{"compound": "amorphous mixed oxide of indium, gallium and zinc in the atomic proportions 3:2:1", "system": "In atom (with a share of the trapped electrons; neighbours O at 2.13, 2.19 and 2.25 Å; nearest metal In at 2.90 Å; 4.35 Å from the defect) at interstitial H (charge -1; as a hydroxyl; nearest metals In at 2.6 Å, Zn at 2.6 Å, In at 2.7 Å, Ga at 2.8 Å and Ga at 3.0 Å)", "method": "r2SCAN", "remark": "a learned potential made the glass; it may ionize in a larger cell; metals trap two of the electrons, and in HSE06 such forms are almost never as stable as charge +1", "ns(defect) − ns(no defect) within the same atom's sphere": 0.22}
{"compound": "reaction of adsorbed Si3H8 with adsorbed chlorine to form adsorbed SiH3SiH2SiH2 and adsorbed HCl on Co/Si-terminated CoSi(100) carrying 8.5 preadsorbed Cl atoms per nm²", "system": "surface cell area 1.17 nm²", "method": "rev-vdW-DF2", "remark": "the barrier may be too high, as the path starts above the reactants' lowest state; the surface itself rearranges; the layer rearranges into a higher form than its reference, and a lower one may exist", "Si-H bond length in the transition state (breaking bond) [Å]": 2.11, "forming H-Cl bond distance at the TS [Å]": 1.52, "imaginary frequency of the transition state (magnitude, rigid slab) [cm⁻¹]": 832, "q_ads(TS), net Bader charge [e]": -0.05, "ΔZPE‡ (forward) [eV]": -0.07}
{"compound": "Al", "space_group": "Fm-3m", "system": "W-O pair (W on Al's site and interstitial O), 108-site supercell", "method": "RPBE on rescaled r2SCAN geometries", "remark": "not checked against measurements; may not be converged with the k-mesh; only an order of magnitude, with no vibrational entropy", "log₁₀ Keq for the pairing reaction X + Y ⇌ XY at 100 °C (dilute limit, concentrations normalized per host atom)": 1.7, "log₁₀ Keq for the pairing reaction X + Y ⇌ XY at 400 °C (dilute limit, concentrations normalized per host atom)": 1.5}
{"compound": "inverse spinel Zn2SnO4", "space_group": "P4122", "system": "K_{Sn} center", "method": "r2SCAN", "remark": "the spin is unsure; this charge state isn't settled", "K local moment for q = 0 (PAW sphere) [μB]": 0.00}
{"compound": "InP", "space_group": "F-43m", "system": "Ge_In at the In core of the perfect 60° dislocation, Burgers vector 1/2⟨110⟩, line along ⟨110⟩, glide plane (111), core structure: glide set, with a 5/7 ring and a single period, one defect per 16.7 Å of line", "method": "dielectric-dependent r2SCAN hybrid on r2SCAN geometries", "remark": "the same calculation in r2SCAN missed its lab check in Si; includes the potential of a charged line, which depends on the cell", "defect–dislocation interaction energy at defect charge q = +1, with attraction counted as positive [eV]": 0.51}
{"compound": "an extra Ge atom in phosphosilicate glass with one P to eight Si", "system": "mean over cells' lowest sites", "method": "r2SCAN", "remark": "not checked against measurements; the glass is a bond-switching model; inside a band", "transition level ε(3+/2+) measured from the VBM [eV]": -1.20}
{"compound": "1:2 reaction of gaseous Ni(CO)4 and Al(CH3)2Cl yielding one formula unit of solid NiAl plus Al(CH3)Cl2(g), 4 CO(g) and 3 CH3(g)", "method": "r2SCAN+rVV10//rev-vdW-DF2", "remark": "this method missed its lab check, putting depositions too far uphill", "reaction energy (electronic) [eV]": 6.67, "ΔrG at 200 °C, pi = 1 bar for every gas [eV]": 3.07, "ΔrG at 300 °C, pi = 1 bar for every gas [eV]": 2.41, "ΔrG at 400 °C, pi = 1 bar for every gas [eV]": 1.76}
{"compound": "α-Ga2O3 (R-3c) doped with Mo on 1.56% of the Ga sites (6.5×10²⁰ cm⁻³)", "system": "regularly spaced neutral dopants, constrained to the pristine r2SCAN cell, no SO coupling", "method": "TASK on r2SCAN geometries", "remark": "not checked against measurements", "band centre of the minority-spin Mo d states in the conduction band above the VBM [eV]": 6.51, "lower band edge of the minority-spin Mo d states inside the conduction band, above EV [eV]": 6.39, "top of the minority-spin-channel Mo d band inside the conduction band, referenced to the VBM [eV]": 6.67, "electron occupancy of the spin-down (minority) Mo d level in the conduction band [%]": 0.0, "localisation on Mo of the minority-spin Mo d level resonant in the conduction band [%]": 72}
{"compound": "IrF6 adsorbed on Ir(111) precovered with 4.8 C2H5 per nm²", "system": "1.03 nm² cell", "method": "RPBE//rev-vdW-DF2", "remark": "the same calculation in rev-vdW-DF2 missed its lab check on clean surfaces", "adsorbate binding energy (negative = attractive) [eV]": -0.10, "weakening of adsorption relative to the clean surface (positive if weaker) [eV]": 1.12}
{"compound": "amorphous mixed oxide of indium, gallium and zinc in the atomic proportions 4:1:1", "system": "In atom (bonded to 5 O; 3.44 Å from the defect) at an O vacancy with one H 3.5 Å away (charge -1; as H on metal; the missing O was bonded to 2 In and 1 Ga; the metals nearest to the vacant site are In at 1.7 Å, In at 1.8 Å, In at 2.1 Å, In at 3.0 Å and In at 3.6 Å)", "method": "r2SCAN", "remark": "not checked against measurements; a learned potential made the glass; it may ionize in a larger cell; metals trap two of the electrons, and in HSE06 such forms are almost never as stable as charge +1; without the cell's charged background, about 0.2 eV higher per unit of positive charge; with the core hole its sign may differ", "initial-state In 1s binding energy relative to the average for indium in the defect-free film [eV]": -0.02, "initial-state In 1s core-level binding energy shift relative to the same atom in the defect-free structure [eV]": -0.15}
{"compound": "Si(100)-(2×1)-H phase with all dimers doubly occupied as H–Si–Si–H", "system": "band of the bend of CH bonded to two C and Ru (the 4th highest in wavenumber of 5 such; 4 modes per cell) at the reacting site after the step Si-H* + Ru(EtCp)(dmpd) → Si-Ru(EtCp)* + Hdmpd (dmpd = 2,4-dimethylpentadienyl), cell area 1.2 nm²", "method": "PBEsol", "remark": "the product may have lower forms", "intensity-weighted band centre (harmonic) [cm⁻¹]": 842}
{"compound": "NbAs", "space_group": "I41md", "system": "isolated 4.12 nm thick (001) slab, 28 atomic planes, top and bottom surfaces differ, upper one terminated by Nb", "method": "RPBE on rescaled r2SCAN geometries", "remark": "this method missed its lab check on elements' work functions", "WF (avg. of top and bottom faces) [eV]": 4.26}